[r2SCAN] GaAl2BN4 (I-4), Ge on the Ga site, substituted fraction x = 1/5: length of lattice vector a = 4.241 angstrom, c-axis length = 8.338 angstrom, average bond length at the dopant site (4 nearest neighbors) = 1.875 angstrom, atomic volume change ΔΩ/Ω_0 = 0.046 %